Simulation summary

| crystal | space group | case | method | result |
|---|---|---|---|---|
| trigonal ordered WS0.75Se1.25 | No. 156 | biaxially strained by +2% in the (0001) plane | HSE06@PBE | calculated VBM–CBM gap 0.75 eV |
| tetragonal Al5Co2Cu2Ni | No. 99 | biaxially strained by +1.5% in the (001) plane | DFT (PBEsol) | a-axis lattice constant 2.898 angstrom; cell parameter along the c axis 14.46 angstrom; crystallographic density Dx 5.996 g/cm^3; mean nearest-neighbour (NN) spacing 2.486 angstrom; minimum distance from Cu to its nearest neighbors 2.559 angstrom; maximum first-shell Cu–neighbour separation r_max 2.942 angstrom |
| trigonal ordered MgS0.625Se0.375 | No. 156 | - | DFT (PBEsol) | calculated VBM–CBM gap 2.59 eV |
| tetragonal HfO6Pb2Ti | No. 107 | 7.5 GPa | r2SCAN+SOC | orientationally averaged effective hole mass (harmonic average) 0.492 m₀ |